DFT results

Q: What does PBE+rVV10L give for NaLaHfZrO6 (I-4) (remark: doubtful: it includes the strain energy of another functional's geometry)?
A: The enthalpy of mixing ΔH_mix from the I-42m end members NaLaZr2O6 and NaLaHf2O6 is 0.244 meV/atom.